Computed values

Calculations on migration of the platinum interstitial in niobium silicide NbSi2 [P6222] with DFT-r2SCAN (remark: not checked against measurements) yield an energy barrier for migration parallel to [100] of 1.69 eV, an Em (3D) of 2.02 eV and a solution energy at the highest saddle point, relative to bulk Pt of 3.84 eV.

Calculations on AlH(CH3)2* dissociation to AlH(CH3)* and CH3* on the Al-terminated Al3Ti(110) surface at a precoverage of 8.6 Br nm⁻² (slab area 1.4 × 10⁻¹⁴ cm² per cell) with harmonic transition-state theory on rev-vdW-DF2 (remark: this method missed its lab check on clean surfaces' barriers; the layer has a lower arrangement that the search missed; the barrier may be far too high, as the path may not begin at the reactant's lowest pose; the surface itself rearranges; counts from the reactant's rearranged layer; may include a further rebuilding of the surface; only an estimate, as no saddle converged) yield a log10 of the reactive uptake coefficient at 300 °C, excluding site blocking by the layer of -12.0.